Simulation summary

Compound; Space group; Case; Method; Result
YIrAl4Si2 (yttrium iridium aluminum silicide); P4/mmm; Ge substitutional on Al, 1 in 16; r²SCAN+rVV10; density of states N(E) averaged over approximately E_F ± 0.4 eV 0.272 states/eV per atom
intermetallic TaIr2Cu; P4/mmm; -; DFT-PBEsol; density of states N(E) averaged over approximately E_F ± 0.4 eV 0.296 states/eV per atom
Al2In2P3Sb; R3m; -; r²SCAN-L; density of states N(E) averaged over approximately E_F ± 0.4 eV 0.068 states/eV per atom
intermetallic MoRu6Co3; P3m1; Au substitutional on Ru (site 4 of 6), 16.7% Au; DFT-HSE06; "density of states N(E) averaged over approximately E_F ± 0.4 eV 0.531 states/eV per atom; degree of spin polarisation around E_F -18.98 %; net spin magnetization integrated over the cell 7.995 μ_B; largest local spin magnetic moment μ_spin 2.371 μ_B"